DFT results

crystal, symmetry, case, theory, result
SrCaCrNbO₆, No. 7, (11-1) surface, DFT (PBEsol), surface energy γ 1.27 J m-2
Cu₂HgSnTe₂Se₂, No. 5, -, "the study of doping limits (r2SCAN, against HSE06's band edges)", E_CBM − E_pin for n-type doping -0.10 eV; p-type doping limit above the VBM 0.00 eV
CdZr₃N₂, No. 194, -, DFT (r2SCAN), magnetic moment 0.00 μB per atom
Zr2N, P42/mnm, (301) surface, DFT (PBEsol), surface energy γ 2.32 J m-2
AgInSnSe₄, No. 82, -, r2SCAN+rVV10, enthalpy of formation -0.47 eV atom⁻¹
Zn₂SnGeP₄, No. 82, "(110) surface, atoms: as cut, against: water", r2SCAN+rVV10, ionisation potential from a semi-local functional 5.33 eV; electron affinity χ from a semilocal functional 3.94 eV; driving force for photocatalytic hydrogen evolution at pH 7 (semilocal DFT) 0.09 eV; VBM depth below the O₂/H₂O level at pH 7 (semi-local functional) 0.08 eV; limiting driving force for water splitting at pH 7 (semilocal DFT) 0.08 eV
Ba₃ZnO₄, No. 62, -, hybrid DFT (HSE06), cell volume per atom 17.9 Å^3/atom
CaLa₂Sb₂, No. 139, -, r2SCAN+rVV10, enthalpy of formation -1.24 eV atom⁻¹
HgZnGe2As4, I-4, -, "derived from HSE06, and from the study of doping limits (r2SCAN+rVV10, against HSE06's band edges)", energy difference between the n-type and p-type doping limits 0.81 eV
MgHgS₂, No. 122, -, hybrid DFT (HSE06), calculated band-gap energy 2.31 eV
ScTa(AsO₄)₂(SO₄), No. 9, -, DFT (r2SCAN), enthalpy of formation -2.09 eV atom⁻¹
Nd₂Au₅Zn₅, No. 47, (011) surface, DFT (r2SCAN), surface energy γ 1.10 J m-2